Relaxed structures from a DFT study of an ordered monolayer of the amine C8H19N (R-NH2 → RNH2*, R = octyl) on bare GaN(10-10)

They can include metastable forms, forms that only their symmetry keeps from distorting, and reference structures, such as a clean host or a free molecule. Many lattices were held, and may come from another functional. Learned potentials proposed many of the starting structures, and made any amorphous part.

A slab (16 C, 24 Ga, 38 H and 26 N atoms), relaxed in rev-vdW-DF2 with the first 24 atoms held:
104
Lattice="8.3763 4.5474 0 -2.4687 4.5474 0 0 0 42" pbc="T T F"
N 0.464 2.475 1
N 3.256 3.991 1
N 6.048 5.507 1
Ga 1.319 0.9 1.248
Ga 4.111 2.416 1.248
Ga 6.903 3.932 1.248
Ga -1.228 2.262 1.797
Ga 1.564 3.777 1.797
Ga 4.356 5.293 1.797
N -2.155 3.97 1.881
N 0.637 5.486 1.881
N 3.429 7.002 1.881
N -0.935 1.723 3.729
N 1.857 3.239 3.729
N 4.649 4.754 3.729
Ga -0.011 0.02 3.779
Ga 2.781 1.536 3.779
Ga 5.573 3.052 3.779
Ga 0.163 3.03 4.622
Ga 2.955 4.546 4.622
N -0.769 4.747 4.649
Ga 5.747 6.062 4.622
N 2.023 6.263 4.649
N 4.815 7.778 4.649
Ga 1.388 0.757 6.523
Ga 4.186 2.281 6.511
N 0.462 2.481 6.501
Ga 6.985 3.793 6.518
N 3.26 3.997 6.489
N 6.042 5.505 6.494
Ga 1.569 3.807 7.4
Ga 4.346 5.308 7.432
N 0.627 5.516 7.437
Ga 7.125 6.823 7.409
N 3.412 7.022 7.424
N 6.204 8.544 7.451
Ga 2.744 1.497 9.31
Ga 5.639 3.065 9.28
N 1.884 3.243 9.293
N 4.653 4.749 9.283
N 7.442 6.253 9.299
Ga 5.9 9.076 9.382
Ga 0.092 3.172 9.924
N 2.031 6.254 10.136
N -0.774 4.763 10.245
Ga 5.696 6.142 10.178
Ga 2.986 4.551 10.25
N 4.791 7.786 10.25
H 1.88 6.548 11.107
H 6.526 4.31 11.541
N 6.094 5.205 11.928
N 3.276 4.237 12.132
H 3.549 3.27 12.314
H 5.155 4.969 12.326
H -0.342 1.238 12.469
H -1.589 3.376 12.525
H 1.183 4.588 12.532
C 7.02 5.797 12.914
C 2.169 4.581 13.046
H 2.742 6.668 12.987
C 6.653 7.209 13.359
H 5.581 7.247 13.631
C 2.365 5.939 13.733
H 2.091 3.805 13.832
H 7.067 5.136 13.8
H 1.378 6.311 14.075
H -0.801 5.199 14.188
H 0.203 2.901 14.304
C -0.861 3.067 14.555
H 4.336 5.647 14.606
H 6.123 3.531 14.862
C 3.32 5.945 14.928
C -1.048 4.508 15.019
H -2.114 4.683 15.257
H -1.075 2.384 15.401
C 3.35 7.315 15.607
H 2.996 5.178 15.659
H 4.786 3.041 15.899
H 2.36 2.443 16
H 0.866 4.679 16.019
C -0.203 4.84 16.249
H 5.305 7.218 16.545
H 6.852 5.035 16.727
C 2.064 1.711 16.779
C 4.257 7.426 16.832
H 0.986 1.886 16.957
H -0.444 4.118 17.053
C 6.631 4.258 17.487
H 3.984 6.648 17.571
H 5.584 4.439 17.8
H 2.955 4.163 17.851
H 1.45 6.363 17.889
C 2.841 1.994 18.065
H -2.242 4.287 18.375
H -0.751 2.087 18.551
C 2.633 3.413 18.593
C 7.557 4.459 18.687
H 1.57 3.603 18.812
H 0.068 5.81 18.837
C 7.422 5.852 19.302
H 3.204 3.592 19.518
H 4.868 8.239 19.451
H 6.4 6.02 19.679
H -0.256 1.456 20.139

A slab (16 C, 24 Ga, 38 H and 26 N atoms), relaxed in rev-vdW-DF2 with the first 24 atoms held:
104
Lattice="8.3763 4.5474 0 -2.4687 4.5474 0 0 0 42" pbc="T T F"
N 0.464 2.475 1
N 3.256 3.991 1
N 6.048 5.507 1
Ga 1.319 0.9 1.248
Ga 4.111 2.416 1.248
Ga 6.903 3.932 1.248
Ga -1.228 2.262 1.797
Ga 1.564 3.777 1.797
Ga 4.356 5.293 1.797
N -2.155 3.97 1.881
N 0.637 5.486 1.881
N 3.429 7.002 1.881
N -0.935 1.723 3.729
N 1.857 3.239 3.729
N 4.649 4.754 3.729
Ga -0.011 0.02 3.779
Ga 2.781 1.536 3.779
Ga 5.573 3.052 3.779
Ga 0.163 3.03 4.622
Ga 2.955 4.546 4.622
N -0.769 4.747 4.649
Ga 5.747 6.062 4.622
N 2.023 6.263 4.649
N 4.815 7.778 4.649
Ga 1.401 0.765 6.518
Ga 4.187 2.275 6.521
N 0.466 2.481 6.49
Ga 6.97 3.791 6.512
N 3.267 4.001 6.504
N 6.032 5.501 6.489
Ga 1.565 3.804 7.407
N 0.625 5.515 7.445
Ga 7.126 6.818 7.379
N 3.418 7.029 7.446
N 6.202 8.535 7.42
Ga 4.353 5.313 7.46
N 7.439 6.247 9.237
Ga 5.531 3.006 9.311
N 1.863 3.23 9.292
Ga -2.431 4.565 9.287
N 4.659 4.759 9.338
Ga 0.333 6.055 9.364
Ga 0.066 3.158 9.924
Ga 2.9 4.627 10.18
N -0.791 4.761 10.227
N 4.82 7.755 10.152
Ga 5.791 6.065 10.264
N 2.014 6.282 10.266
H 4.668 8.084 11.116
H 3.892 2.826 11.512
N 3.325 3.647 11.929
H 7.488 5.44 11.936
N 6.552 5.851 12.002
H 1.7 2.336 12.155
H 0.677 4.602 12.417
H 3.955 4.206 12.517
C 2.22 3.106 12.758
H 4.008 6.444 12.842
C 1.245 4.166 13.26
H 5.581 4.455 13.331
C 5.934 5.516 13.271
H 2.656 2.565 13.619
C 4.772 6.435 13.649
H 1.814 4.996 13.721
H 5.149 7.473 13.723
H -0.265 2.729 13.818
H -1.43 4.871 14.099
H 6.692 5.587 14.079
C 0.288 3.563 14.289
H 2.26 7.056 14.66
C -0.712 4.556 14.882
H 3.725 4.971 14.859
C 4.124 5.999 14.966
H 0.882 3.119 15.114
H -0.179 5.474 15.197
C 3.01 6.918 15.464
H 5.892 3.377 15.666
H 4.906 5.925 15.748
H 6.409 7.594 15.796
H 7.592 5.186 15.983
C -1.455 3.982 16.088
H 2.937 2.936 16.451
H 1.886 5.387 16.498
C 0.005 0.392 16.72
C 2.315 6.385 16.717
H -0.711 3.686 16.854
H 0.503 1.351 16.956
C 3.687 2.758 17.248
H 4.12 3.75 17.48
H 3.069 6.219 17.511
H 4.787 7.958 17.756
H 5.9 5.556 17.891
C 7.735 4.38 17.989
H 0.07 5.772 18.25
H 1.13 3.341 18.251
C 2.98 2.21 18.489
C 6.708 5.328 18.606
H 6.057 8.703 18.729
H 7.172 6.286 18.892
C 1.897 3.146 19.02
H 2.323 4.121 19.309
H 1.261 6.569 19.279
H 6.245 4.896 19.507
H 1.388 2.725 19.901

A slab (8 C, 16 Ga, 19 H and 17 N atoms), relaxed in rev-vdW-DF2 with the first 16 atoms held:
60
Lattice="5.5842 3.0316 0 -2.4687 4.5474 0 0 0 42" pbc="T T F"
N 0.464 2.475 1
N 3.256 3.991 1
Ga 1.319 0.9 1.248
Ga 4.111 2.416 1.248
Ga -1.228 2.262 1.797
Ga 1.564 3.777 1.797
N -2.155 3.97 1.881
N 0.637 5.486 1.881
N -0.935 1.723 3.729
N 1.857 3.239 3.729
Ga -0.011 0.02 3.779
Ga 2.781 1.536 3.779
Ga 0.163 3.03 4.622
Ga 2.955 4.546 4.622
N -0.769 4.747 4.649
N 2.023 6.263 4.649
Ga 1.395 0.76 6.52
Ga 4.187 2.276 6.514
N 0.462 2.48 6.502
N 3.256 3.991 6.488
Ga 1.568 3.804 7.414
Ga 4.334 5.305 7.413
N 0.63 5.515 7.435
N 3.409 7.023 7.436
N 1.888 3.238 9.294
Ga -2.439 4.558 9.321
N 4.639 4.73 9.289
Ga 0.299 6.047 9.322
Ga 0.098 3.155 9.926
N -0.768 4.75 10.206
N 2.034 6.239 10.173
Ga 2.967 4.534 10.304
H 1.8 6.629 11.11
N 3.388 3.83 12.015
H -0.192 1.399 12.172
H -1.535 3.53 12.382
H 2.56 3.711 12.608
C 4.463 4.462 12.785
C -1.364 2.87 13.254
H 0.741 3.297 13.492
H -0.34 5.516 13.592
H 4.696 3.834 13.669
H 3.291 5.936 13.855
C -0.196 3.412 14.076
C -0.348 4.874 14.495
H -0.056 2.784 14.977
H 3.052 2.888 15.003
H -1.339 5.018 14.966
H 1.732 5.171 15.003
C 0.739 5.328 15.467
C 3.08 2.24 15.901
H 2.709 7.108 16.304
H 2.107 2.388 16.41
H 0.723 4.677 16.363
H 4.023 4.831 16.389
C 4.211 2.701 16.822
C 4.069 4.158 17.261
H 1.779 6.594 17.712
H 3.144 4.31 17.839
H -0.669 1.448 17.89

A slab (8 C, 16 Ga, 19 H and 17 N atoms), relaxed in rev-vdW-DF2 with the first 16 atoms held:
60
Lattice="5.5842 3.0316 0 -2.4687 4.5474 0 0 0 42" pbc="T T F"
N 0.464 2.475 1
N 3.256 3.991 1
Ga 1.319 0.9 1.248
Ga 4.111 2.416 1.248
Ga -1.228 2.262 1.797
Ga 1.564 3.777 1.797
N -2.155 3.97 1.881
N 0.637 5.486 1.881
N -0.935 1.723 3.729
N 1.857 3.239 3.729
Ga -0.011 0.02 3.779
Ga 2.781 1.536 3.779
Ga 0.163 3.03 4.622
Ga 2.955 4.546 4.622
N -0.769 4.747 4.649
N 2.023 6.263 4.649
Ga 1.394 0.761 6.514
Ga 4.188 2.277 6.52
N 0.463 2.475 6.489
N 3.255 3.996 6.501
Ga -1.226 2.287 7.418
Ga 1.542 3.79 7.411
N -2.162 3.999 7.437
N 0.618 5.508 7.433
N -0.908 1.717 9.302
N 1.844 3.214 9.283
Ga 0.352 6.076 9.316
Ga 3.092 7.56 9.324
Ga 2.884 4.664 9.943
N -0.754 4.723 10.17
N 2.021 6.266 10.203
Ga 0.174 3.015 10.297
H -0.969 5.123 11.106
N 0.645 2.361 12.009
H 2.126 3.875 12.184
H 0.809 6.245 12.44
H -0.148 2.088 12.594
C 1.654 3.07 12.801
C 2.774 2.159 13.308
H 4.191 3.769 13.582
H 1.202 3.619 13.653
H 3.075 6.258 13.688
H 2.322 1.339 13.899
C 3.804 2.903 14.156
C 2.51 6.575 14.588
H 2.124 5.644 15.048
H 0.726 0.616 15.114
H -0.418 2.993 15.117
H 3.316 3.334 15.051
C -2.131 4.234 15.572
C -0.961 3.356 16.013
H 0.429 4.958 16.424
H 1.718 2.758 16.524
H 5.348 3.039 16.464
H 4.232 5.481 16.514
C 0.025 4.067 16.941
C 1.173 3.166 17.391
H -0.517 4.451 17.825
H 0.798 2.308 17.973
H 1.897 3.708 18.019

A slab (16 C, 40 Ga, 38 H and 42 N atoms), relaxed in rev-vdW-DF2 with the first 40 atoms held:
136
Lattice="-2.1454 10.6106 0 -8.053 1.5158 0 0 0 42" pbc="T T F"
N -2.328 0.959 1
N -7.589 3.991 1
N -4.797 5.507 1
N -2.005 7.022 1
N -7.266 10.054 1
Ga -6.734 2.416 1.248
Ga -3.942 3.932 1.248
Ga -1.15 5.448 1.248
Ga -6.411 8.479 1.248
Ga -3.619 9.995 1.248
Ga -1.228 2.262 1.797
Ga -6.489 5.293 1.797
Ga -3.697 6.809 1.797
Ga -8.957 9.841 1.797
Ga -6.165 11.357 1.797
N -4.948 2.455 1.881
N -2.155 3.97 1.881
N -7.416 7.002 1.881
N -4.624 8.518 1.881
N -9.885 11.549 1.881
N -0.935 1.723 3.729
N -6.196 4.754 3.729
N -3.404 6.27 3.729
N -8.665 9.302 3.729
N -5.873 10.818 3.729
Ga -0.011 0.02 3.779
Ga -5.272 3.052 3.779
Ga -2.48 4.567 3.779
Ga -7.74 7.599 3.779
Ga -4.948 9.115 3.779
Ga -2.63 1.514 4.622
N -6.354 1.715 4.649
N -3.561 3.231 4.649
Ga -7.89 4.546 4.622
Ga -5.098 6.062 4.622
N -8.822 6.263 4.649
Ga -2.306 7.578 4.622
N -6.03 7.778 4.649
N -3.238 9.294 4.649
Ga -7.567 10.609 4.622
N -2.331 0.959 6.487
Ga -6.652 2.274 6.53
Ga -3.866 3.785 6.527
N -7.603 3.985 6.496
N -4.796 5.509 6.492
Ga -9.122 6.815 6.524
N -2.001 7.02 6.489
Ga -6.332 8.344 6.522
Ga -3.543 9.859 6.516
N -7.265 10.063 6.502
Ga -4.02 0.788 7.415
Ga -1.263 2.276 7.419
N -2.168 4 7.435
Ga -6.504 5.307 7.377
Ga -3.697 6.83 7.393
N -7.423 7.029 7.441
N -4.626 8.545 7.445
Ga -8.975 9.856 7.399
N -9.908 11.569 7.447
N -4.965 2.488 7.451
Ga -8.018 1.558 9.33
N -0.956 1.705 9.291
N -6.194 4.724 9.292
N -3.394 6.256 9.272
Ga -4.969 9.087 9.326
N -8.671 9.28 9.295
N -5.843 10.81 9.287
Ga -5.213 3.02 9.412
Ga -2.483 4.5 9.359
Ga -7.716 7.573 9.36
Ga -7.987 4.682 9.941
Ga -5.18 6.195 9.927
Ga -7.629 10.755 9.91
N -6.358 1.721 10.225
N -8.832 6.295 10.23
Ga -2.325 7.583 10.162
N -6.027 7.795 10.239
N -3.22 9.277 10.204
Ga -2.674 1.573 10.308
N -3.553 3.251 10.259
H -3.424 9.697 11.137
H -1.292 5.994 11.764
N -2.289 0.727 12.011
H -8.438 4.099 12.021
N -2.073 6.667 11.978
H -2.887 6.045 12.088
H -8.903 10.614 12.213
H -5.26 10.779 12.267
H -7.066 6.058 12.792
H -2.711 2.576 13.027
H -7.836 9.405 12.987
C -2.03 1.699 13.084
C -0.598 2.223 13.052
C -8.782 9.971 13.107
H -7.927 2.922 13.227
C -1.904 7.494 13.202
H -5.438 1.832 13.327
H -2.838 8.066 13.338
H -5.598 8.03 13.681
C -7.114 5.65 13.821
H -1.216 4.111 13.873
H -6.267 4.943 13.919
C -8.437 4.907 14.007
H -2.203 1.236 14.074
H -1.791 6.832 14.079
C -5.415 1.279 14.286
C -8.715 10.89 14.329
H -6.599 11.341 14.304
H -9.668 11.447 14.397
H -4.201 3.754 14.523
H -7.81 7.485 14.728
C -5.653 7.575 14.691
H -3.996 9.811 14.693
C -6.954 6.789 14.827
H -4.798 6.874 14.762
H -8.517 4.547 15.052
H -8.647 10.283 15.253
H -6.41 2.837 15.406
C -5.463 2.264 15.457
C -4.283 3.235 15.499
H -3.343 2.663 15.614
H -3.009 5.711 15.716
H -6.333 9.386 15.654
C -4.166 9.386 15.697
C -5.506 8.659 15.76
H -7.024 6.379 15.854
H -3.333 8.696 15.911
H -5.502 1.7 16.41
H -4.109 10.211 16.425
H -5.291 4.877 16.481
C -4.376 4.272 16.619
C -3.153 5.188 16.677
H -5.632 8.2 16.758
H -2.235 4.611 16.876
H -3.249 5.952 17.463
H -4.496 3.754 17.588

A slab (16 C, 40 Ga, 38 H and 42 N atoms), relaxed in rev-vdW-DF2 with the first 40 atoms held:
136
Lattice="-2.1454 10.6106 0 -8.053 1.5158 0 0 0 42" pbc="T T F"
N -2.328 0.959 1
N -7.589 3.991 1
N -4.797 5.507 1
N -2.005 7.022 1
N -7.266 10.054 1
Ga -6.734 2.416 1.248
Ga -3.942 3.932 1.248
Ga -1.15 5.448 1.248
Ga -6.411 8.479 1.248
Ga -3.619 9.995 1.248
Ga -1.228 2.262 1.797
Ga -6.489 5.293 1.797
Ga -3.697 6.809 1.797
Ga -8.957 9.841 1.797
Ga -6.165 11.357 1.797
N -4.948 2.455 1.881
N -2.155 3.97 1.881
N -7.416 7.002 1.881
N -4.624 8.518 1.881
N -9.885 11.549 1.881
N -0.935 1.723 3.729
N -6.196 4.754 3.729
N -3.404 6.27 3.729
N -8.665 9.302 3.729
N -5.873 10.818 3.729
Ga -0.011 0.02 3.779
Ga -5.272 3.052 3.779
Ga -2.48 4.567 3.779
Ga -7.74 7.599 3.779
Ga -4.948 9.115 3.779
Ga -2.63 1.514 4.622
N -6.354 1.715 4.649
N -3.561 3.231 4.649
Ga -7.89 4.546 4.622
Ga -5.098 6.062 4.622
N -8.822 6.263 4.649
Ga -2.306 7.578 4.622
N -6.03 7.778 4.649
N -3.238 9.294 4.649
Ga -7.567 10.609 4.622
N -2.333 0.956 6.497
Ga -6.657 2.271 6.523
Ga -3.868 3.793 6.516
N -7.577 3.999 6.497
N -4.796 5.506 6.488
Ga -9.126 6.831 6.523
N -2.015 7.026 6.502
Ga -6.336 8.335 6.521
Ga -3.535 9.847 6.528
N -7.269 10.053 6.493
Ga -1.233 2.283 7.366
N -4.949 2.48 7.44
N -2.174 3.989 7.444
Ga -6.483 5.334 7.418
Ga -3.73 6.826 7.418
N -7.433 7.031 7.436
N -4.643 8.545 7.432
Ga -8.966 9.867 7.414
Ga -6.188 11.365 7.403
N -9.897 11.581 7.445
N -0.91 1.699 9.291
Ga -5.333 3.002 9.318
Ga -2.432 4.603 9.323
N -6.172 4.752 9.283
N -3.434 6.251 9.304
N -8.65 9.289 9.293
N -5.876 10.786 9.297
Ga -7.697 7.573 9.36
Ga -4.937 9.045 9.353
Ga -10.157 12.098 9.39
Ga -2.664 1.569 9.934
Ga -7.949 4.703 9.933
Ga -2.393 7.711 9.926
N -6.346 1.726 10.25
N -3.552 3.215 10.178
N -8.83 6.282 10.223
N -6.035 7.787 10.244
N -3.253 9.308 10.22
Ga -7.623 10.686 10.192
Ga -5.144 6.111 10.324
H -3.761 3.635 11.115
H -6.548 8.897 11.508
H -6.335 3.794 11.857
N -7.112 9.723 11.931
N -4.768 5.184 11.973
H -8.762 8.448 12.083
H -9.506 10.909 12.402
H -7.306 6.139 12.47
H -6.495 10.29 12.525
H -0.582 2.52 12.628
C -5.896 4.489 12.605
H -4.296 5.778 12.663
C -8.239 9.177 12.731
H -2.889 7.474 13.081
C -7.017 5.354 13.196
C -9.203 10.246 13.234
H -5.523 3.809 13.396
H -1.641 4.605 13.541
C -8.244 4.515 13.553
H -7.838 8.587 13.575
H -3.726 9.764 13.594
H -2.99 2.535 13.651
C -2.389 8.09 13.857
H -8.692 10.893 13.974
H -6.644 5.879 14.097
H -7.945 3.675 14.212
C -1.319 3.788 14.216
H -5.111 7.772 14.249
C -3.405 9.089 14.411
C -2.522 2.917 14.581
H -2.09 7.387 14.659
H -5.187 2.286 14.901
H -3.962 4.512 14.855
H -6.054 10.011 14.883
C -4.618 8.387 15.026
H -2.168 2.026 15.136
H -0.928 4.271 15.134
H -2.918 9.728 15.174
C -3.581 3.637 15.416
H -7.279 7.901 15.587
C -5.65 9.324 15.654
C -4.748 2.733 15.814
H -4.266 7.674 15.798
H -6.248 4.304 16.017
H -8.3 10.159 16.173
H -3.108 4.044 16.331
C -6.803 8.574 16.325
H -4.362 1.886 16.41
H -5.153 9.974 16.4
C -5.838 3.462 16.599
H -6.674 2.792 16.855
C -7.859 9.496 16.936
H -6.39 7.911 17.108
H -8.679 8.922 17.395
H -5.438 3.874 17.541
H -7.42 10.138 17.717

A slab (16 C, 40 Ga, 38 H and 42 N atoms), relaxed in rev-vdW-DF2 with the first 40 atoms held:
136
Lattice="-13.6372 -1.5158 0 -0.3234 -6.0632 0 0 0 42" pbc="T T F"
N -5.444 -6.62 1
N -13.497 -5.104 1
N -2.652 -5.104 1
N -10.705 -3.588 1
N -7.912 -2.072 1
Ga -12.642 -6.679 1.248
Ga -9.85 -5.163 1.248
Ga -7.057 -3.647 1.248
Ga -4.265 -2.131 1.248
Ga -1.473 -0.616 1.248
Ga -4.343 -5.317 1.797
Ga -12.396 -3.802 1.797
Ga -1.551 -3.802 1.797
Ga -9.604 -2.286 1.797
Ga -6.812 -0.77 1.797
N -10.855 -6.64 1.881
N -8.063 -5.125 1.881
N -5.271 -3.609 1.881
N -13.324 -2.093 1.881
N -2.479 -2.093 1.881
N -4.051 -5.856 3.729
N -12.104 -4.341 3.729
N -1.259 -4.341 3.729
N -9.312 -2.825 3.729
N -6.519 -1.309 3.729
Ga -11.179 -6.043 3.779
Ga -0.334 -6.043 3.779
Ga -8.387 -4.527 3.779
Ga -5.595 -3.012 3.779
Ga -2.803 -1.496 3.779
N -12.261 -7.38 4.649
Ga -5.745 -6.065 4.622
N -9.469 -5.864 4.649
Ga -2.953 -4.549 4.622
N -6.677 -4.348 4.649
Ga -11.006 -3.033 4.622
Ga -0.161 -3.033 4.622
N -3.885 -2.832 4.649
Ga -8.214 -1.517 4.622
N -1.093 -1.316 4.649
Ga -12.561 -6.823 6.529
N -5.443 -6.626 6.487
Ga -9.768 -5.31 6.53
N -13.491 -5.1 6.491
N -2.661 -5.109 6.496
Ga -6.985 -3.785 6.524
N -10.704 -3.593 6.489
Ga -4.189 -2.279 6.524
N -7.917 -2.067 6.497
Ga -1.388 -0.757 6.528
Ga -7.14 -6.802 7.398
N -10.866 -6.616 7.447
Ga -4.375 -5.304 7.402
N -8.074 -5.094 7.449
Ga -12.4 -3.77 7.4
Ga -1.562 -3.781 7.367
N -5.287 -3.585 7.44
Ga -9.627 -2.273 7.401
N -2.491 -2.069 7.439
N -13.336 -2.061 7.455
N -4.065 -5.873 9.292
N -12.093 -4.355 9.277
N -1.245 -4.368 9.282
N -9.32 -2.85 9.293
N -6.5 -1.318 9.278
Ga -11.176 -6.088 9.37
Ga -8.339 -4.544 9.38
Ga -5.605 -3.061 9.356
Ga -13.597 -1.525 9.404
Ga -2.782 -1.506 9.351
Ga -3.034 -4.407 9.902
Ga -0.242 -2.882 9.919
Ga -8.292 -1.374 9.892
Ga -11.068 -2.941 10.145
Ga -5.812 -5.97 10.177
N -9.468 -5.844 10.24
N -3.89 -2.812 10.216
N -1.104 -1.299 10.238
N -12.257 -7.355 10.277
N -6.682 -4.32 10.282
H -4.48 -1.741 11.538
H -9.985 -4.565 11.777
N -5.115 -0.974 11.926
H -11.593 -4.553 12.046
N -10.786 -3.918 11.963
H -4.071 -4.708 12.098
H -9.524 -1.536 12.199
H -5.992 -1.46 12.155
H -2.894 -6.038 12.386
C -3.728 -5.461 12.835
H -2.415 -3.04 12.959
C -4.906 -6.374 13.139
H -8.539 -2.761 13.052
C -9.464 -2.153 13.116
C -10.68 -3.067 13.17
H -11.596 -2.454 13.211
H -8.418 -5.808 13.399
H -1.23 -4.261 13.444
H -5.718 -5.772 13.572
C -2.126 -3.709 13.793
H -4.294 -1.075 13.888
H -0.841 -1.241 13.951
C -3.259 -4.699 14.074
H -10.65 -3.696 14.08
H -10.627 -6.627 14.31
C -8.477 -6.394 14.339
C -9.404 -1.209 14.317
H -7.258 -0.984 14.352
H -4.12 -4.143 14.495
H -13.344 -3.963 14.577
H -7.107 -4.002 14.634
C -0.631 -1.887 14.826
H -2.941 -5.412 14.858
H -13.359 -6.956 15.023
C -1.78 -2.874 15.026
H -2.683 -2.315 15.342
H -9.455 -1.791 15.257
C -8.432 -5.453 15.546
H -9.341 -4.821 15.545
C -7.194 -4.556 15.591
H -6.288 -5.187 15.662
H -11.917 -2.06 15.765
H -5.86 -2.1 15.828
H -1.535 -3.549 15.87
C -12.878 -1.54 15.903
C -0.386 -1.022 16.065
H -1.318 -0.48 16.312
H -8.482 -6.052 16.476
H -8.102 -2.934 16.695
H -13.101 -6.952 16.786
C -7.193 -3.561 16.752
C -5.95 -2.671 16.768
H -5.033 -3.271 16.879
H -0.183 -1.679 16.931
H -5.978 -1.946 17.597
H -7.265 -4.116 17.705

A slab (16 C, 40 Ga, 38 H and 42 N atoms), relaxed in rev-vdW-DF2 with the first 40 atoms held:
136
Lattice="-2.1454 10.6106 0 -8.053 1.5158 0 0 0 42" pbc="T T F"
N -2.328 0.959 1
N -7.589 3.991 1
N -4.797 5.507 1
N -2.005 7.022 1
N -7.266 10.054 1
Ga -6.734 2.416 1.248
Ga -3.942 3.932 1.248
Ga -1.15 5.448 1.248
Ga -6.411 8.479 1.248
Ga -3.619 9.995 1.248
Ga -1.228 2.262 1.797
Ga -6.489 5.293 1.797
Ga -3.697 6.809 1.797
Ga -8.957 9.841 1.797
Ga -6.165 11.357 1.797
N -4.948 2.455 1.881
N -2.155 3.97 1.881
N -7.416 7.002 1.881
N -4.624 8.518 1.881
N -9.885 11.549 1.881
N -0.935 1.723 3.729
N -6.196 4.754 3.729
N -3.404 6.27 3.729
N -8.665 9.302 3.729
N -5.873 10.818 3.729
Ga -0.011 0.02 3.779
Ga -5.272 3.052 3.779
Ga -2.48 4.567 3.779
Ga -7.74 7.599 3.779
Ga -4.948 9.115 3.779
Ga -2.63 1.514 4.622
N -6.354 1.715 4.649
N -3.561 3.231 4.649
Ga -7.89 4.546 4.622
Ga -5.098 6.062 4.622
N -8.822 6.263 4.649
Ga -2.306 7.578 4.622
N -6.03 7.778 4.649
N -3.238 9.294 4.649
Ga -7.567 10.609 4.622
N -2.326 0.958 6.487
Ga -6.657 2.285 6.519
Ga -3.871 3.794 6.512
N -7.593 3.999 6.506
N -4.805 5.505 6.49
Ga -9.117 6.819 6.527
N -2.015 7.018 6.499
Ga -6.335 8.333 6.521
Ga -3.541 9.854 6.516
N -7.259 10.061 6.497
Ga -4.014 0.776 7.411
Ga -1.254 2.276 7.415
N -4.957 2.483 7.439
N -2.179 3.991 7.427
Ga -6.492 5.329 7.432
Ga -3.73 6.816 7.416
N -7.428 7.038 7.447
N -4.628 8.544 7.431
Ga -8.966 9.855 7.379
N -9.897 11.57 7.441
Ga -8.007 1.566 9.319
N -0.96 1.703 9.299
Ga -5.28 3.027 9.327
Ga -2.444 4.558 9.308
N -6.178 4.749 9.309
N -3.436 6.242 9.291
Ga -5.009 9.041 9.31
N -8.645 9.278 9.302
N -5.848 10.802 9.276
Ga -7.673 7.556 9.404
Ga -7.971 4.683 9.94
Ga -2.35 7.61 9.96
Ga -7.621 10.753 9.952
N -3.222 9.283 10.147
N -6.35 1.73 10.23
N -3.534 3.193 10.163
N -8.839 6.281 10.2
Ga -2.638 1.48 10.306
Ga -5.152 6.11 10.346
N -6.016 7.793 10.264
H -3.756 3.644 11.08
H -3.399 9.648 11.103
N -2.355 0.672 12.01
N -4.686 5.176 11.958
H -2.405 6.696 12.086
H -1.558 3.319 12.211
H -5.227 10.581 12.198
H -5.432 4.537 12.254
H -3.878 7.747 12.256
H -8.265 3.701 12.51
C -3.228 7.02 12.779
C -1.139 2.615 12.955
C -4.066 5.796 13.127
H -2.402 9.651 13.097
H -8.973 10.195 13.054
C -2.126 1.484 13.21
H -8.542 6.836 13.248
H -7.077 5.878 13.378
H -3.063 1.937 13.605
H -3.417 5.065 13.653
C -9.844 10.457 13.69
H -4.814 6.133 13.875
C -7.992 6.163 13.934
H -1.729 0.843 14.022
C -2.601 7.683 14.001
H -6.891 2.485 14.064
H -5.438 1.49 14.168
C -0.784 3.404 14.214
H -5.904 7.942 14.357
H -7.387 8.894 14.373
H -1.962 6.953 14.531
C -6.353 1.776 14.724
H -1.72 3.712 14.721
H -3.415 7.945 14.706
H -8.308 4.261 14.93
C -6.792 8.179 14.975
C -9.362 11.151 14.962
H -5.576 4.432 15.168
C -7.604 6.906 15.211
H -4.133 3.408 15.328
H -4.582 9.856 15.495
H -6.055 10.844 15.451
H -2.193 9.926 15.564
H -8.801 10.429 15.586
C -5.079 3.693 15.816
H -8.52 7.159 15.782
H -7.025 6.226 15.866
C -5.971 2.475 16.029
C -5.504 10.099 16.048
C -6.344 8.846 16.276
H -6.896 2.776 16.557
H -5.465 1.751 16.694
H -4.829 4.193 16.765
H -5.767 8.116 16.873
H -7.235 9.095 16.883
H -5.209 10.578 16.995
